DFT results

Compound  Symmetry  Case  Method  Remark  Result
tetragonal Ti2MoAl  P4/mmm, no. 123  -  PBEsol  -  lowest q = 0 optical phonon frequency ν_opt (minus sign if imaginary) 174.0 cm^-1
trigonal Sc3AsS2  P-3m1, no. 164  -  PET-MAD-S 1.6 (machine-learned potential)  -  average volume per atom 18.6 Å³/atom
Ta4Co5Sb5  I-4  neutral Co vacancy (7-fold site), 28-atom cell  PBEsol+U  -  computed width of the largest electronic gap close to EF 0.649 eV; computed E_gap (HOMO-LUMO) 0.000 eV
trigonal InGa3Al2N6  P31m, no. 157  -  LDA  -  mh* (harmonic average over directions) 0.512 m_0
tetragonal K2MoOF5  I4mm, no. 107  -  r2SCAN  doubtful  average electron effective mass 6.43 m_0
monoclinic LiRuO3 (0 0 1) surface  P21/m, no. 11  21.3-Å-thick slab  r²SCAN+rVV10  -  WF 6.03 eV
trigonal Mg3Y3PtCuZn  P3, no. 143  V(Y)× defect, supercell size: 27 atoms, reference: pure elements  r2SCAN  -  ΔEf 2.94 eV
triclinic Nb3Te2Se4  P1, no. 1  -  r²SCAN+D3(BJ)-ATM  -  computed electronic band gap 0.00 eV